Formula & Space group & Case & Functional & Remark & Result \\
\hline
fluorite calcium fluoride & - & Cr substitutional on Ca & DD-RSH-CAM & this charge state isn't settled & nearest-neighbor Cr-F distance (charge state +3) 1.83 Å; Cr displacement from the ideal lattice site, charge state +3 0.27 Å; nearest-neighbor Cr-F distance (charge state +2) 1.81 Å; Cr displacement from the ideal lattice site, charge state +2 0.26 Å; nearest-neighbor Cr-F distance (charge state +1) 1.94 Å; Cr displacement from the ideal lattice site, charge state +1 0.00 Å \\
rhombohedral aluminium fluoride & - & interstitial Cr & r2SCAN meta-GGA & - & nearest-neighbor Cr-F distance (charge state +2) 1.97 Å \\
rutile MgF2 & P42/mnm & Cr on Mg's site & DD-RSH-CAM & this charge state isn't settled & nearest-neighbor Cr-F distance (charge state -1) 2.20 Å; Cr displacement from the ideal lattice site, charge state -1 0.00 Å \\